| Formula | System | Theory | Remark | Trap energy E_T − E_V for the +2/+1 transition, with respect to the In₀.₅Ga₀.₅As valence band [eV] |
|---|---|---|---|---|
| As dangling bond (backed by one As, one Ga and one In) with O in place of the As near the interface of Al2O3 on As-terminated In0.5Ga0.5As(001) | in the In₀.₅Ga₀.₅As, 0.9 Å away from interface 1 with Al₂O₃, top (001) face, arsenic termination | HISS | one site in one model; one charge is only metastable; the defect moves or rebonds away from this site; its depth differs with its charge; the same calculation in HSE06 missed its lab check | -1.17 |